First-principles data

Within r2SCAN with semicore states, an In atom (bonded to 6 O at 2.12 to 2.22 Å) in non-crystalline InGaZnO₄ formed by cooling at 270 kelvin per picosecond (quenched sample no. 6, free of defects) (remark: such values missed their lab check, which had only other elements; a learned potential made the glass) is found to have a ¹¹⁵In quadrupolar coupling constant C_Q of -118 MHz.